| compound | space group | system | functional | remark | result |
|---|---|---|---|---|---|
| tetragonal scheelite BiVO4(112) | #88 | top layer O, then O, from the bulk band edges | r²SCAN | - | valence band maximum below the vacuum level 7.14 eV |
| SrGa2O4 | #14 | Li atom occupying a Sr lattice site, lattice site 4e (0.46, 0.74, 0.15), growth environment where the defect forms most readily | r2SCAN with HSE06 band edges | - | formation energy in the +2 charge state with the Fermi level at the valence band maximum 1.44 eV; formation energy in the 0 charge state with the Fermi level at the valence band maximum 2.30 eV; formation energy in the -1 charge state with the Fermi level at the valence band maximum 4.00 eV |
| SrAl2In2 | I4/mmm | random alloy | r²SCAN | - | cell volume per atom 25.4 A^3/atom |
| Mg2VN3 | #36 | vanadium antisite on the Mg site | DD-RSH-CAM | - | triple donor level (3+/2+) above Ev 0.42 eV; triple donor level (3+/2+) below Ec 3.33 eV; double donor level (2+/+) above Ev 1.50 eV; double donor level (2+/+) below Ec 2.25 eV; donor level (+/0) above Ev 2.59 eV; donor level (+/0) below Ec 1.16 eV |
| YIn3S6 | P21/m | Mg on In's site, site 2e at 0.6 0.25 0.17 | HSE06 | further charges may be stable | transition level (+/−) above Ev 0.30 eV; transition level (+/−) below Ec 1.68 eV |
| Cs2Ac2ZrSe6 | #12 | Se monovacancy, 8j, frac. coords. 0.21 0.15 0.69 | r2SCAN+rVV10 with HSE06 band edges | further charges may be stable | double donor level (2+/+) above Ev 1.81 eV; double donor level (2+/+) below Ec 0.88 eV |
| Y2Ni3Si5(101) | #72 | top layer Ni, then Si | r²SCAN | - | work function 4.14 eV |
| K2Zn(H2P2O7)2·2H2O | P-1 | Mn on Zn's site | HSE06 | further charges may be stable | double donor level (2+/+) above Ev 0.97 eV; double donor level (2+/+) below Ec 6.17 eV; donor level (+/0) above Ev 2.43 eV; donor level (+/0) below Ec 4.70 eV |
| CsOH | Pnma | interstitial H | HSE06 | - | transition level (+/−) above Ev 3.88 eV; transition level (+/−) below Ec 1.54 eV |
| MgNbF6(100) | #12 | top layer a half-occupied layer of F, then 2 F and MgNb | r²SCAN | - | outward shift δz of outer F atoms with respect to mid-slab 0.04 angstrom |
| Mg2Ga(10-11) | #190 | top layer a half-occupied layer of Mg, then Mg and Ga | r²SCAN | - | surface energy averaged over both terminations 0.80 J/m2; mean surface stress (fxx + fyy)/2 (tension positive) 0.7 N/m |
| ZnTe | - | Te vacancy diffusion, ion charge: -2, path: the easiest | r2SCAN+rVV10 on a learned potential's paths | - | diffusion barrier 1.85 eV |
| La3NbO7 | Pnma | (110) surface, ending in half a plane of O over O, O, 2 O, 2 O, 2 La, La2Nb2, 2 La, 2 O, 2 O, O, O, 2 O and O | r²SCAN | - | energy of occupied surface states above the valence band maximum 0.16 eV; isotropic part of the surface stress tensor (positive for tension) 1.5 N/m |
| columbite MgNb2O6(010) | - | top layer 6 O, then Mg, from the bulk band edges | HSE06 | - | electron affinity χ 3.34 eV |
| FeGaGe | Fddd | neutral Fe vacancy, Fe-rich | r²SCAN | - | unrelaxed E_form 1.24 eV; ΔM_net 1.4 μB |
| C9H7NO4Zn | C2/c | Cl on O's site, site 8f at 0.06 0.1 0.57 | HSE06 | further charges may be stable | donor level (+/0) above Ev 3.01 eV; donor level (+/0) below Ec 1.68 eV |